Calculated properties

| Formula | System | Functional | Remark | Result |
|---|---|---|---|---|
| gaseous SiCl2(OMe) | name: dichloro(methoxo)silicon | r2SCAN-D4//ωB97X-D3(BJ) | not checked against measurements | VIE 8.63 eV; adiabatic ionization energy 7.37 eV; E(neutral) − E(anion) with both at the neutral equilibrium geometry 1.20 eV; EA_ad 2.33 eV; VDE of the anion 3.24 eV |
| gaseous SiBr3I | name: tribromoiodosilane | PBE0-D3(BJ)//ωB97X-D3(BJ) | - | VIE 9.69 eV; adiabatic ionization energy 9.52 eV |
| gaseous WF5(NCO) | name: pentafluoro(isocyanato)tungsten | PBE0-D3(BJ)//ωB97X-D3(BJ) | not checked against measurements | VIE 12.29 eV; adiabatic ionization energy 11.29 eV; E(neutral) − E(anion) with both at the neutral equilibrium geometry 2.82 eV; EA_ad 3.17 eV; VDE of the anion 3.73 eV |
| gaseous HfCp(NH2)2 | name: diamido(cyclopentadienyl)hafnium | B2GP-PLYP-D3(BJ)//ωB97X-D3(BJ) | not checked against measurements | VIE 5.76 eV; adiabatic ionization energy 5.50 eV |
| gaseous ZrF3(OH) | name: trifluoro(hydroxo)zirconium | PBE0-D3(BJ)//ωB97X-D3(BJ) | not checked against measurements | VIE 12.68 eV; adiabatic ionization energy 11.69 eV; EA_ad 0.22 eV; VDE of the anion 1.49 eV |
| gaseous Rh(EtCp)2 | name: bis(ethylcyclopentadienyl)rhodium | ωB97M-V//ωB97X-D3(BJ) | not checked against measurements | VIE 4.81 eV; adiabatic ionization energy 4.60 eV |
| gaseous Se(SiH3)2 | name: bis(silyl)selenium | PBE0-D3(BJ)//ωB97X-D3(BJ) | not checked against measurements | VIE 9.06 eV; adiabatic ionization energy 8.74 eV |
| gaseous WOI | name: iodooxotungsten | CCSD(T)//ωB97X-D3(BJ) | not checked against measurements | VIE 8.54 eV; adiabatic ionization energy 8.16 eV |
| gaseous IrBr | name: iridium monobromide | r2SCAN-D4//ωB97X-D3(BJ) | not checked against measurements | VIE 8.85 eV; adiabatic ionization energy 8.78 eV |
| gaseous GeH2(SiH3) | name: dihydrido(silyl)germanium | r2SCAN-D4//ωB97X-D3(BJ) | not checked against measurements | VIE 8.34 eV; adiabatic ionization energy 7.66 eV; E(neutral) − E(anion) with both at the neutral equilibrium geometry 1.16 eV; EA_ad 1.95 eV; VDE of the anion 2.58 eV |
| gaseous SnH2Et | name: ethyldihydridotin | CCSD(T)//ωB97X-D3(BJ) | not checked against measurements | VIE 7.76 eV; adiabatic ionization energy 7.02 eV; E(neutral) − E(anion) with both at the neutral equilibrium geometry 1.18 eV; EA_ad 1.79 eV; VDE of the anion 2.18 eV |
| gaseous LuI | name: lutetium monoiodide | CCSD(T)//ωB97X-D3(BJ) | not checked against measurements | VIE 6.94 eV; adiabatic ionization energy 7.00 eV |
| gaseous AlCpMe2 | name: (cyclopentadienyl)dimethylaluminium | B2GP-PLYP-D3(BJ)//ωB97X-D3(BJ) | not checked against measurements | VIE 8.13 eV; adiabatic ionization energy 7.93 eV |
| gaseous CoCp(CNMe) | name: (cyclopentadienyl)(methyl isocyanide)cobalt | PBE0-D3(BJ)//ωB97X-D3(BJ) | - | VIE 6.17 eV |
| gaseous LaCl3(OMe2) | name: trichloro(dimethyl ether)lanthanum | ωB97M-V//ωB97X-D3(BJ) | not checked against measurements | VIE 10.76 eV; adiabatic ionization energy 9.59 eV; EA_ad 0.54 eV; VDE of the anion 1.08 eV |
| gaseous SnCpMe3 | name: (cyclopentadienyl)trimethyltin | B2GP-PLYP-D3(BJ)//ωB97X-D3(BJ) | not checked against measurements | VIE 7.96 eV; adiabatic ionization energy 7.46 eV; EA (adiabatic, to the rearranged anion) 0.03 eV; vertical detachment energy of the isomerized anion 1.75 eV |
| gaseous tBuF | name: tert-butyl fluoride | PBE0-D3(BJ)//ωB97X-D3(BJ) | - | VIE 11.25 eV; adiabatic ionization energy 10.25 eV |
| gaseous Bi(OtBu) | name: (tert-butoxo)bismuth | ωB97M-V//ωB97X-D3(BJ) | not checked against measurements | VIE 7.38 eV; adiabatic ionization energy 7.32 eV; E(neutral) − E(anion) with both at the neutral equilibrium geometry 1.09 eV; EA_ad 1.31 eV; VDE of the anion 1.32 eV |
| gaseous Ru(C2H4)(CO)3 | name: tricarbonyl(ethylene)ruthenium | PBE0-D3(BJ)//ωB97X-D3(BJ) | not checked against measurements | VIE 8.11 eV; adiabatic ionization energy 7.28 eV; E(neutral) − E(anion) with both at the neutral equilibrium geometry 0.87 eV; EA_ad 1.66 eV; VDE of the anion 2.25 eV |
| gaseous Sc(vinyl)Cl2 | name: dichloro(vinyl)scandium | B2GP-PLYP-D3(BJ)//ωB97X-D3(BJ) | not checked against measurements | VIE 10.24 eV; adiabatic ionization energy (rearranged cation) 9.05 eV; E(neutral) − E(anion) with both at the neutral equilibrium geometry 0.77 eV; EA (adiabatic, to the rearranged anion) 1.18 eV; vertical detachment energy of the isomerized anion 1.57 eV |
| gaseous AlH(OH)2 | name: hydridodihydroxoaluminium | PBE0-D3(BJ)//ωB97X-D3(BJ) | not checked against measurements | VIE 11.32 eV |
| gaseous Ir(OAc) | name: (acetato)iridium | PBE0-D3(BJ)//ωB97X-D3(BJ) | not checked against measurements; a ground state's spin is unsure; not a one-electron transition, so may not be a spectrum's first strong band | VIE 8.06 eV |
| gaseous ZnEtF | name: ethylfluorozinc | PBE0-D3(BJ)//ωB97X-D3(BJ) | - | VIE 10.39 eV |
| gaseous TeO3 | name: tellurium trioxide | ωB97M-V//ωB97X-D3(BJ) | not checked against measurements | VIE 12.37 eV; E(neutral) − E(anion) with both at the neutral equilibrium geometry 2.53 eV |
| gaseous Ir(EtCp)(cod) | name: (1,5-cyclooctadiene)(ethylcyclopentadienyl)iridium | PBE0-D3(BJ)//ωB97X-D3(BJ) | not checked against measurements | VIE 6.91 eV; adiabatic ionization energy 6.51 eV |
| gaseous SiF2Br2 | name: dibromodifluorosilane | ωB97M-V//ωB97X-D3(BJ) | - | VIE 11.35 eV; adiabatic ionization energy 10.93 eV |
| gaseous InOF | name: fluorooxoindium | CCSD(T)//ωB97X-D3(BJ) | not checked against measurements | VIE 10.20 eV; adiabatic ionization energy 9.97 eV; E(neutral) − E(anion) with both at the neutral equilibrium geometry 1.09 eV; EA_ad 1.96 eV; VDE of the anion 3.16 eV |
| gaseous PtCl | name: platinum monochloride | r2SCAN-D4//ωB97X-D3(BJ) | not checked against measurements | VIE 9.45 eV |
| gaseous AlMe2(dmp) | name: (3-dimethylaminopropyl)dimethylaluminium | PBE0-D3(BJ)//ωB97X-D3(BJ) | not checked against measurements | VIE 8.21 eV; adiabatic ionization energy 7.29 eV |
| gaseous Sn(SiH3)2 | name: bis(silyl)tin | r2SCAN-D4//ωB97X-D3(BJ) | not checked against measurements | VIE 8.15 eV; adiabatic ionization energy (rearranged cation) 7.30 eV; E(neutral) − E(anion) with both at the neutral equilibrium geometry 1.87 eV; EA_ad 2.07 eV; VDE of the anion 2.15 eV |
| gaseous VOBr3 | name: tribromooxovanadium | ωB97M-V//ωB97X-D3(BJ) | not checked against measurements | VIE 10.71 eV; adiabatic ionization energy 10.56 eV |
| gaseous OsO3F | name: fluorotrioxoosmium | B2GP-PLYP-D3(BJ)//ωB97X-D3(BJ) | not checked against measurements | VIE 9.28 eV; adiabatic ionization energy 8.89 eV; E(neutral) − E(anion) with both at the neutral equilibrium geometry 2.12 eV; EA_ad 3.32 eV |